{"compound": "amorphous phase of InGaZnO4 (270 K/ps quench)", "system": "Ga atom (bonded to 4 O at 1.84 to 1.87 Å) (the higher in coupling of 2 such), pristine, quenched model 2", "method": "HSE06 on r2SCAN geometries", "remark": "such values missed their lab check; a learned potential made the glass", "⁷¹Ga NMR quadrupolar coupling parameter C_Q [MHz]": 8.4}